First-principles data

We ran r2SCAN on the F-F pair (F off-centre on a vacant Mo site) in Mo (space group Im-3m) (108-site supercell, 2.52 Å apart, on lattice sites 4.46 Å apart, sharing 3 host neighbours, each F beside 5 Mo) and found that its V_rel(pair) − ΣV_rel(isolated defects) is 1.5 Å³, its largest displacement among the host lattice atoms is 0.19 angstrom, its Bader charge on F is -0.80 e, its minimum F-Mo distance is 2.17 angstrom and its distance of the fluorine atom from its nominal lattice position is 1.17 angstrom.

We ran r2SCAN on the Si-Si pair (Si on Ru's site) in Ru (space group P63/mmc) (96-site supercell, 5.02 Å apart, on lattice sites 5.06 Å apart, sharing 1 host neighbour) and found that its V_rel(pair) − ΣV_rel(isolated defects) is -0.1 Å³, its largest displacement among the host lattice atoms is 0.02 angstrom, its Bader charge on Si is 0.34 e, its minimum Si-Ru distance is 2.63 angstrom and its distance of the silicon atom from its nominal lattice position is 0.02 angstrom.